Computed values

With MS-PBEl, we obtain for KOsOBr4 (C2/m) (-2.4% uniaxial strain along [001]) a DOS near EF (about ±0.2 eV) of 0.935 states/eV per atom.
With MS-B86bl, we obtain for Co5Ru4 (I4/mmm, tetragonal) (at the lattice parameters of Co5Pt4) a DOS near EF (about ±0.2 eV) of 1.020 states/eV per atom, a spin polarisation in the vicinity of the Fermi level of 3.97 % and a max. atomic spin moment ms of 1.907 Bohr magnetons.
With DFT (PBEsol), we obtain for HfV2SiC4 (P3m1, trigonal) a DOS near EF (about ±0.2 eV) of 0.631 states/eV per atom.
With OFR2, we obtain for AuZn5 (Cmmm, orthorhombic) a DOS near EF (about ±0.2 eV) of 0.266 states/eV per atom.
Calculations on CeFeGe2 (Cmcm, orthorhombic) with DFT (r2SCAN) yield a DOS near EF (about ±0.2 eV) of 1.234 states/eV per atom.
With hybrid DFT (HSE06), we obtain for HfNb3C2P2 (P3m1, trigonal) a DOS near EF (about ±0.2 eV) of 0.212 states/eV per atom.
Calculations on Mn3As (Cmcm, orthorhombic) with DFT (r2SCAN) (remark: not the ground state) yield a DOS near EF (about ±0.2 eV) of 0.678 states/eV per atom, a spin polarisation in the vicinity of the Fermi level of -34.14 % and a max. atomic spin moment ms of 4.050 Bohr magnetons.
With DFT (LDA), we obtain for ZrTaSTe3 (P3m1, trigonal) (+3% isotropic strain within the (0001) plane) a DOS near EF (about ±0.2 eV) of 0.710 states/eV per atom.
With hybrid DFT (HSE06), we obtain for RuNiAl2 (P4/mmm, tetragonal) (+3% isotropic strain within the (100) plane) a DOS near EF (about ±0.2 eV) of 0.147 states/eV per atom.
With DFT (r2SCAN), we obtain for LaRu2Zn2C (P4/mmm, tetragonal) a DOS near EF (about ±0.2 eV) of 0.456 states/eV per atom, a shear modulus (VRH average) of 90.95 GPa, an E_Hill of 228.6 GPa, a stiffness matrix element C11 of 339.4 GPa, a stiffness matrix element C12 of 103.7 GPa and a stiffness matrix element C13 of 80.51 GPa.
Calculations on V2Se3 (R-3c, rhombohedral) with SCAN yield a DOS near EF (about ±0.2 eV) of 0.827 states/eV per atom.
With hybrid DFT (HSE06), we obtain for Al (P6/mmm, hexagonal) a DOS near EF (about ±0.2 eV) of 0.394 states/eV per atom and a mean Fermi velocity ⟨vF⟩ of 15.24 10⁵ m/s.
With DFT (PBEsol), we obtain for HfNb4 (C2/m, monoclinic) (at the lattice parameters of TiNb4) a DOS near EF (about ±0.2 eV) of 1.371 states/eV per atom, a shear modulus (VRH average) of 39.72 GPa, an E_Hill of 111.5 GPa, a Hill-averaged Poisson ratio of 0.404, a polycrystalline P-wave velocity of 4.834 km s⁻¹ and a shear sound speed (polycrystalline) of 1.938 km s⁻¹.
Calculations on SrAlO3 (Pm-3m, cubic) (at the lattice parameters of SrFeO3) with DFT (r2SCAN) yield a DOS near EF (about ±0.2 eV) of 0.753 states/eV per atom.
Calculations on MoRhCu4 (F-43m, cubic) with DFT (r2SCAN) yield a DOS near EF (about ±0.2 eV) of 0.786 states/eV per atom.
With optPBE-vdW, we obtain for Lu2WMo (P4mm) (-3% biaxial strain in the (100) plane) a DOS near EF (about ±0.2 eV) of 0.834 states/eV per atom and a mean Fermi velocity ⟨vF⟩ of 3.443 10⁵ m/s.
With DFT (PBEsol), we obtain for Zr2GeSb3 (P-4m2) a DOS near EF (about ±0.2 eV) of 0.349 states/eV per atom, a shear modulus (VRH average) of 61.34 GPa, an E_Hill of 153.0 GPa, a stiffness matrix element C11 of 168.8 GPa, a stiffness matrix element C12 of 77.99 GPa and a stiffness matrix element C13 of 52.13 GPa.
With LDA+SOC, we obtain for TiAuAl (P63/mmc, hexagonal) a DOS near EF (about ±0.2 eV) of 0.939 states/eV per atom.
With WC, we obtain for RhPtCuAl3 (Pmm2, orthorhombic) (at the lattice parameters of NiPtCuAl3) a DOS near EF (about ±0.2 eV) of 0.512 states/eV per atom.
With r2SCAN+rVV10, we obtain for Co3Ni2 (P4/mmm) a DOS near EF (about ±0.2 eV) of 0.752 states/eV per atom, a spin polarisation in the vicinity of the Fermi level of -62.13 % and a max. atomic spin moment ms of 1.988 Bohr magnetons.
With MS-B86bl, we obtain for Mn2HgGa (P4/mmm, tetragonal) (at the lattice parameters of Mn2ZnGa) a DOS near EF (about ±0.2 eV) of 0.436 states/eV per atom, a mean Fermi velocity ⟨vF⟩ of 4.476 10⁵ m/s, a spin polarisation in the vicinity of the Fermi level of -17.71 % and a max. atomic spin moment ms of 2.702 Bohr magnetons.
Calculations on TiTaCo2Al4 (Pmm2) with vdW-DF-C09 yield a DOS near EF (about ±0.2 eV) of 0.395 states/eV per atom.
Calculations on Ag5Li3 (P4/mmm, tetragonal) (-1% isotropic strain within the (110) plane) with DFT (r2SCAN) yield a DOS near EF (about ±0.2 eV) of 0.326 states/eV per atom, a ΔE vs. the undeformed cell of 1.199 meV/atom and a ⟨σ∥⟩ (tension positive) of -0.632 GPa.
With LDA+SOC, we obtain for LaPdCuZn (R3m, rhombohedral) a DOS near EF (about ±0.2 eV) of 0.623 states/eV per atom and a mean Fermi velocity ⟨vF⟩ of 4.790 10⁵ m/s.